PBEsol run on ZrNbPd2Si4 (space group Pm) finished: average nearest-neighbor distance at the 7-coordinate Nb site = 2.619 Å
PBE run on NbZr3Si2Ge2 (space group Pm) finished: average nearest-neighbor distance at the 7-coordinate Nb site = 2.761 Å